Computed values

AgAuAl2S4 (I-4) by r2SCAN (remark: doubtful: the cell and its end members may not have kept one structure) => alloy formation enthalpy from the I-42d parent compounds AgAlS2 and AuAlS2 -0.578 meV per atom